crystal; case; functional; remark; result
amorphous Si3N4 terminated with 4.3 F atoms and 4.3 NH groups per nm²; "etch step (*N)2SiF2 + CF4(g) → (*N)SiF3 + *N(CF3) (CF4 breaking the Si-N back bond; once the site has reacted with 1 HF), reacting Si: initial d(Si-F) = 1.58, 1.58 Å, d(Si-N) = 1.72, 1.74 Å, 1.72 Å bond broken, 1.16 nm² supercell"; r2SCAN+rVV10; "this method missed its lab check on barriers; its edge-sharing tetrahedra may be unusually reactive; one patch of a glass that a learned potential made; one site of one small amorphous model; the surface is metastable, as it has a lower form"; "activation energy from the adsorbed state 3.52 eV; transition-state energy relative to the separated reactants 3.19 eV; activation energy of the reverse reaction 4.14 eV; ΔE‡_overall (maximum of E_j − E_i with state j after state i) 3.52 eV"
bare Cu(111); "reaction [C2H3O2]* + HfI4 → I* + [C2H3O2]HfI3* at a full inhibitor layer of acetic acid (bound by AcOH → C2H3O2* + ½ H2; 6.7 per nm²), 1.48 nm² cell"; optB88-vdW//r2SCAN+rVV10; "not checked against measurements; a product has no bond to the surface, and might desorb"; reaction energy from the separated reactants to the adsorbed products -1.69 eV
amorphous mixed oxide of indium, gallium and zinc in the atomic proportions 1:1:2; O atom (bonded to 2 In and 2 Zn at 1.96 to 2.29 Å), undefected host, quenched structure no. 5; LAK on r2SCAN geometries; "such values missed their lab check; a learned potential made the glass"; ¹⁷O C_Q 1.26 MHz
amorphous ternary oxide containing indium and gallium in a mole ratio of 1 to 2; "O atom (bonded to 3 In and 1 Ga; 3.96 Å from the defect) at an O vacancy holding one H (charge -1; as H on metal; the missing O was bonded to 1 In and 3 Ga; nearest metals In at 2.0 Å, Ga at 2.1 Å, Ga at 2.2 Å, Ga at 2.4 Å and Ga at 3.2 Å)"; r²SCAN; "such values missed their lab check; a learned potential made the glass; metals trap two of the electrons, and in HSE06 such forms are almost never as stable as charge +1"; "¹⁷O C_Q 1.47 MHz; EFG asymmetry parameter η 0.17"
gas-phase dissociative electron attachment e⁻ + ZnEt(vinyl) → ZnEt⁻ + C2H3; -; r2SCAN-D4//ωB97X-D3(BJ); not checked against measurements; 0 K thermochemical threshold energy 2.48 eV
isolated neutral Sc–W atom pair; lowest electronic state found, head-on collision, vs. center-of-mass energy; scalar-relativistic ωB97M-V; "not checked against measurements; lacks spin-orbit coupling, which matters here"; "r_min at 1 eV 1.755 angstrom; r_min at 3 eV 1.661 angstrom; r_min at 10 eV 1.501 angstrom; r_min at 30 eV 1.305 angstrom; r_min at 100 eV 1.061 angstrom"
intergranular diffusion of titanium along the Σ5(310)[001] symmetrical tilt boundary of bcc molybdenum; -; r²SCAN; this method missed its lab check; "Q = E_f + E_m along [001] (E_f = 0 if no defect must form) 3.02 eV; Q = E_f + E_m along [1-30] (E_f = 0 if no defect must form) 3.40 eV; minimum activation energy over directions, referenced to bulk diffusion -1.54 eV; effective boundary activation energy with segregation, Q_gb + E_seg, minus the bulk activation energy (lowest-Q direction) -1.48 eV"
Y + I dissociation channel of the isolated YI molecule; -; B2GP-PLYP-D3(BJ)//ωB97X-D3(BJ); "not checked against measurements; includes a large, rough spin-orbit shift; an atom's spin-orbit lowering may be too small"; bond dissociation energy D_0 3.86 eV
InP(110) (initially clean) + 2.0 HBr(ads) per nm²; surface unit cell of 1.47 nm²; r2SCAN+rVV10; -; "Q_Bader (mean) of added Br bound to 1 In -0.57 e; mean Br-In bond length for added Br bonded to 1 In 2.520 angstrom"
P63mc ZnO containing 2.6×10²¹ cm⁻³ of Ga_Zn substitutional defects (6.25% of Zn sites); neutral dopants on a regular lattice, r2SCAN cell of the dopant-free crystal, SOC off; r²SCAN; the same calculation in HSE06 missed its lab check; "E_F − E_VBM 2.818 eV; increase in the optical gap ΔE_g,opt 1.815 eV; electron conductivity effective mass 0.583 m_0; plasma energy E_p without background dielectric screening 2.50 eV"
aqueous-phase hydrolytic Si–F bond scission facilitated by HF in the Si(SiH3)3–F cluster representing a halogen-etched Si surface; explicit solvation by 3 further H2O, 1 mol dm⁻³ etchant, by an associative mechanism; PBE0-D3(BJ)/SMD//B3LYP-D4; "this method missed its lab check; no saddle was found, so a constrained structure stands in for it"; G(TS1) − G(separated reactants) for Si–O formation at 25 °C 65.8 kJ/mol
NO + Cl⁺ + 2e⁻ channel in the electron ionization of gas-phase ClNO; -; PBE0-D3(BJ)//ωB97X-D3(BJ); not checked against measurements; 0 K thermochemical threshold energy 14.64 eV
HfO2:Al (Pca2₁, 6.25% cation-site substitution, 1.56% of O sites vacant for charge balance); (111)-oriented film, ε = +1% (biaxial), one Hf30Al2O63 special quasirandom structure, monodomain, x1 along the long cell axis, x3 along P referenced to fluorite; r²SCAN; not checked against measurements; "elastic stiffness constant C44 80 GPa; elastic stiffness constant C55 48 GPa; elastic stiffness constant C66 97 GPa"
(2×2)-O_fcc/Ir(111) at θ_O = 0.25; "surface Ir atom (bonded to O and 9 Ir, and to Zn of the adsorbate; 1.2 Å below the adsorbate-free surface's top heavy atom; one of 3 alike) beside reacted ZnEt2 (split into C2H5Zn (on Ir) and C2H5 (on Ir)), coverage 0.98 × 10¹⁴ cm⁻²"; RPBE ΔSCF on r2SCAN+rVV10 geometries; "its lab check passed, but had no case like this; other products may be lower"; "binding energy E_b of the iridium 4f7/2 level with respect to the Fermi energy after calibration to one experimental line 60.65 eV; Ir 4f7/2 chemical shift referenced to the substrate's own Ir 4f7/2 line -0.16 eV"
aqueous cleavage of the Ga-N bond of [Ga(OH)3-NH2]⁻ (a cluster model of GaN in an alkali) by acid hydrolysis with H3O⁺; with 3 extra water molecules treated explicitly, 1 mol L⁻¹ etchant, via hydrolysis; ωB97M-V/C-PCM//B3LYP-D4; "this method missed its lab check; the metal has fewer neighbors than in many solids, so may react far more easily than its film; the metal may hold too few waters; ωB97M-V's barriers on metals are below measured ones"; "ΔG‡ at 25 °C (maximum rise in G from the reactants or any prior minimum) 34.3 kJ/mol; common logarithm of the transition-state theory (TST) rate per bond per second in 1 molar etchant at 25 °C 6.8"
rocksalt-structured Al0.67Sc0.33N with substitutional Gd at a cation fraction of 2.08%; fully relaxed, single Al31Sc16GdN48 SQS; r2SCAN+rVV10; -; "effective coordination number of Al 5.8; average length of bonds to Al 2.072 angstrom; effective coordination number of Sc 5.9; average length of bonds to Sc 2.168 angstrom; effective coordination number of Gd 5.9; average length of bonds to Gd 2.257 angstrom"
gas-phase dissociation V(NMe2) → V + NMe2; -; PBE0-D3(BJ)//ωB97X-D3(BJ); "not checked against measurements; a ground state's spin is unsure"; bond dissociation energy D_0 3.30 eV
H:Si0.5Ge0.5(100)-2×1 with both atoms of every dimer singly H-terminated; "band of the Hf-Si stretch of Si bonded to three Ge and Hf (mixed with the motion of the slab's own bonds; Hf-Cl stretch of Cl bonded to Hf; one mode per cell) at the reacting site after the step Si-H* + HfCl4 → Si-HfCl3* + HCl, 1.2 nm² supercell"; PBEsol; "one random arrangement of the alloy; the product may have lower forms"; average length of the bonds undergoing the stretching vibration 2.637 angstrom
RhF* → Rh* + F* on Rh(111); -; RPBE//rev-vdW-DF2; this method puts whole depositions too far uphill; reaction energy at infinite separation of the adsorbed species 0.81 eV
amorphous ternary oxide containing indium and gallium in a mole ratio of 3 to 1; 54 In atoms, undefected host, quenched structure no. 1; r²SCAN; "such values missed their lab check, which had only other elements; a learned potential made the glass"; "average magnitude of the ¹¹⁵In quadrupole coupling constant C_Q over all In atoms 198 MHz; site-averaged magnitude of the ¹¹⁵In NMR quadrupolar coupling C_Q (20 sites with 5 O in the first coordination shell) 189 MHz; site-averaged magnitude of the ¹¹⁵In NMR quadrupolar coupling C_Q (31 sites with 6 O in the first coordination shell) 203 MHz"
isolated neutral Na–V atom pair; lowest-energy state found, classical scattering from the repulsive branch, as a function of c.m. collision energy; scalar-relativistic PBE0; not checked against measurements; "diffusion cross section at 100 eV 2.85 Å²; diffusion cross section at 300 eV 1.49 Å²; diffusion cross section at 1000 eV 0.689 Å²; diffusion cross section at 3000 eV 0.306 Å²"
gaseous Ga(SiMe3)Cl2; name: dichloro(trimethylsilyl)gallium; ωB97M-V//ωB97X-D3(BJ); -; "Ga 4p component of the MO hosting the attached electron after geometry relaxation of the anion 41 %; Ga 4s component of the MO hosting the attached electron after geometry relaxation of the anion 19 %; Cl 3p component of the MO hosting the attached electron after geometry relaxation of the anion 14 %; Si 3p component of the MO hosting the attached electron after geometry relaxation of the anion 9 %; contribution from outside the free atoms' occupied shells to the extra electron's orbital in the optimised anion 8 %; r_rms of the extra electron's orbital in the relaxed anion 2.2 angstrom"
the first transition state in the aqueous cleavage of the In-O bond of In(OH)2(H2O)-OZn(OH)(H2O)2 (a cluster model of an oxide of In, Ga, Zn or Sn, such as IGZO or ITO) by H3PO4; "3 further explicit waters, etchant at 1 mol/L, a path on which the metal first binds the new group; at this point: In-O forms"; ωB97M-V/SMD//B3LYP-D4; -; "WBI(In–O_leaving) 0.47; q_IAO(central In) 1.59 e; IAO partial charge of the leaving oxygen atom -1.03 e; WBI(In–O, forming) 0.12"
the reaction TiCl4* → TiCl3* + Cl* on Si-terminated TiSi(210) (axes b < c < a); -; harmonic transition-state theory on RPBE//rev-vdW-DF2; -; "lg(k_fwd/s⁻¹) at 200 °C 9.4; lg(k_fwd/s⁻¹) at 300 °C 10.0; lg(k_fwd/s⁻¹) at 400 °C 10.4; log10 of the reverse rate constant in s⁻¹ at 300 °C, per site at unit coverages 7.0; log10 of the reactive sticking probability at 300 °C -1.1"